Computed values

1. InGa2As2Sb [P3m1]: DFT-PBE lattice constant a 4.271 Å, lattice constant c 10.59 Å, density 5.219 g/cm³, mean distance to the nearest neighbour 2.585 Å
2. strontium digallide [P6/mmm], -4.5% [1-100] uniaxial strain, lateral dimensions fixed: DFT-PBEsol lowest optical phonon at the zone centre (negative if imaginary) 67.24 cm⁻¹
3. Rb3Sb [Fm-3m], at 2 GPa: PBE+D3 lowest optical phonon at the zone centre (negative if imaginary) 61.49 cm⁻¹
4. GaInBN3 [P3m1]: DFT-HSE06 computed smallest direct gap 1.810 eV
5. Ti4PdPt3Sn4 [P-43m], [110], [001] shear strain component = +2.25%: DFT-r2SCAN mean distance to the nearest neighbour 2.650 Å, shortest distance from Ti to its first shell of neighbours 2.646 Å, longest distance from Ti to its first shell of neighbours 2.734 Å
6. h-boron nitride, (0001)-plane biaxial strain: +2%, cell clamped out of plane: DFT (LDA) (remark: doubtful) hole mass (harmonic mean over directions) 0.921 m_e
7. HfSnSe2S2, atomically thin sheet: DFT-HSE06 computed band gap 0.26 eV
8. HfSSe [P-3m1]: r2SCAN+rVV10 lowest optical phonon at the zone centre (negative if imaginary) 21.61 cm⁻¹
9. Pb2Si6CGe7 [P3m1], 0.5 GPa: vdW-DF-cx density of states within about 0.4 eV of the Fermi level 0.209 states/eV per atom
10. Mg6CoNi2 [P2], +1% biaxial strain in the (001) plane: DFT-PBE magnetic moment 0.12 μB/atom
11. WVC2 [Pmm2]: DFT-PBEsol formation energy -0.16 eV/atom
12. NaVO2 [C2/m]: DFT-PBEsol volume 10.0 Å³/atom